palladium tetrafluoride (PdF4) in Fdd2, (001) plane strained biaxially by +2.4% | PBEsol | energy relative to the unstrained cell 4.040 meV/atom | mean in-plane stress, positive in tension 2.193 GPa
cesium rubidium calcium chloride CsRbCaCl4 in I4mm, (001) plane strained biaxially by +1.2% | PBEsol | energy relative to the unstrained cell 1.315 meV/atom | mean in-plane stress, positive in tension 0.508 GPa
LiSb3O4Cl2 in Amm2, (100) plane strained biaxially by +3% | PBEsol | energy relative to the unstrained cell 11.25 meV/atom | mean in-plane stress, positive in tension 3.394 GPa
half-Heusler HfPdSn in F-43m, -2.4% biaxial strain in the (111) plane | PET-OMat-S (machine-learned potential) | energy relative to the unstrained cell 17.71 meV/atom | mean in-plane stress, positive in tension -5.729 GPa
cesium gold zinc selenide CsAuZnSe2 in Cmme, sheared by +1.12% between the [001] and [100] axes | PBEsol | energy relative to the unstrained cell 0.143 meV/atom | shear stress 0.146 GPa
Cu4Zr2Se3S3 in Cm, ε_biax = -4.5% in the (001) plane, all other strains zero | PBEsol | energy relative to the unstrained cell 41.63 meV/atom | mean in-plane stress, positive in tension -8.412 GPa
wurtzite cadmium telluride, +0.5% strain applied along the [0001] axis | bond-order (force field) | energy relative to the unstrained cell 0.133 meV/atom | uniaxial stress, positive in tension 0.252 GPa
indium gallium aluminum arsenide In2Ga2AlAs5 in I-4m2, (001) plane strained biaxially by +1.6% | PBEsol | energy relative to the unstrained cell 3.565 meV/atom | mean in-plane stress, positive in tension 1.414 GPa
rubidium sodium phosphide Rb2NaP in P6_3/mmc, (0001) plane strained biaxially by +1.5% | r2SCAN | energy relative to the unstrained cell 1.666 meV/atom | mean in-plane stress, positive in tension 0.518 GPa
zinc-blende ZnS in F-43m, -3% biaxial strain in the (111) plane | Stillinger-Weber (force field) | energy relative to the unstrained cell 17.27 meV/atom | mean in-plane stress, positive in tension -5.784 GPa
lithium copper gallium selenide LiCuGa2Se4 in I-4, uniaxial ε_[110] = +1.5%, ε⊥ = 0 | PBEsol | energy relative to the unstrained cell 1.355 meV/atom | uniaxial stress, positive in tension 1.297 GPa
tetradymite-type Bi2Te2Se in R-3m, -3% uniaxial strain along [1-100] | PET-OMat-S+D3(BJ) (machine-learned potential) | energy relative to the unstrained cell 3.807 meV/atom | uniaxial stress, positive in tension -1.199 GPa
lanthanum indate (LaInO3) in P6_3/mmc, uniaxial ε_[11-20] = -3%, ε⊥ = 0 | vdW-DF3-opt1 | energy relative to the unstrained cell 9.814 meV/atom | uniaxial stress, positive in tension -6.614 GPa
chalcopyrite ZnGeSb2, (001) plane strained biaxially by -3% | PET-OMAD-S (machine-learned potential) | energy relative to the unstrained cell 11.25 meV/atom | mean in-plane stress, positive in tension -2.205 GPa
CuNiGe3O8 in Cm, (100) plane strained biaxially by -0.75% | PET-OMat-S (machine-learned potential) | energy relative to the unstrained cell 1.420 meV/atom | mean in-plane stress, positive in tension -2.861 GPa
K2Cd2OSe2 in C2/m, (010) plane strained biaxially by +3% | MS-PBEl | energy relative to the unstrained cell 6.973 meV/atom | mean in-plane stress, positive in tension 1.364 GPa
gallium(III) telluride (Ga2Te3) in I4_1md, (001) plane strained biaxially by +1.5% | r2SCAN | energy relative to the unstrained cell 2.926 meV/atom | mean in-plane stress, positive in tension 0.851 GPa
yttrium bismuth oxide Y6BiO12 in R-3, -0.8% strain applied along the [0001] axis | MACE-MPA-0 (machine-learned potential) | energy relative to the unstrained cell 0.536 meV/atom | uniaxial stress, positive in tension -1.512 GPa
antifluorite dimagnesium carbide, (110) plane strained biaxially by +2.25% | r2SCAN | energy relative to the unstrained cell 9.253 meV/atom | mean in-plane stress, positive in tension 4.736 GPa
θ-aluminum oxide in C2/m, (001) plane strained biaxially by -1% | r2SCAN | energy relative to the unstrained cell 2.541 meV/atom | mean in-plane stress, positive in tension -4.330 GPa
Hg2SnSiAs4 in I-4, (001) plane strained biaxially by -1% | PET-MAD-S 1.6 (machine-learned potential) | energy relative to the unstrained cell 1.178 meV/atom | mean in-plane stress, positive in tension -0.749 GPa
sodium cesium niobium oxide Na2CsNbO4 in I-42m, (001) plane strained biaxially by -3% | r2SCAN+D3(BJ) | energy relative to the unstrained cell 10.11 meV/atom | mean in-plane stress, positive in tension -3.089 GPa
thallium lead sulfide Tl2Pb2S3 in C2/m, (001) plane strained biaxially by -2% | r2SCAN+rVV10 | energy relative to the unstrained cell 5.041 meV/atom | mean in-plane stress, positive in tension -1.469 GPa
InAl2B2N5 in Imm2, +3% strain applied along the [001] axis | MACE-MPA-0+D3(BJ) (machine-learned potential) | energy relative to the unstrained cell 7.870 meV/atom | uniaxial stress, positive in tension 9.478 GPa
L12 Fe3Pt in Pm-3m, (111) plane strained biaxially by -3% | MEAM (force field) | energy relative to the unstrained cell 28.47 meV/atom | mean in-plane stress, positive in tension -12.97 GPa
Li2TeIBr5 in Cm, -1% strain applied along the [100] axis | r2SCAN+D3(BJ) | energy relative to the unstrained cell 0.324 meV/atom | uniaxial stress, positive in tension -0.361 GPa
tin tungsten molybdenum sulfide SnWMoS6 in Cm, +1% strain applied along the [010] axis | rVV10 | energy relative to the unstrained cell 0.992 meV/atom | uniaxial stress, positive in tension 1.534 GPa
CaHfGeO5 in C2/c, ε_biax = +3% in the (001) plane, all other strains zero | r2SCAN | energy relative to the unstrained cell 19.55 meV/atom | mean in-plane stress, positive in tension 7.336 GPa
Cd2SnGeP4 in I-4, (100) plane strained biaxially by +2.4% | LDA | energy relative to the unstrained cell 7.587 meV/atom | mean in-plane stress, positive in tension 2.227 GPa
Cd3Hg2Se5 in I-4m2, +2% uniaxial strain along [100], other dimensions held | MACE-MPA-0+D3(BJ) (machine-learned potential) | energy relative to the unstrained cell 2.271 meV/atom | uniaxial stress, positive in tension 1.231 GPa
tantalum cobalt germanide TaCoGe in P4/nmm, uniaxial ε_[001] = +1.5%, ε⊥ = 0 | SevenNet-l3i5 (machine-learned potential) | energy relative to the unstrained cell 3.098 meV/atom | uniaxial stress, positive in tension 4.556 GPa
aluminum monoxycarbide (Al2CO) in I-42d, uniaxial ε_[100] = +2%, ε⊥ = 0 | r2SCAN | energy relative to the unstrained cell 2.816 meV/atom | uniaxial stress, positive in tension 4.276 GPa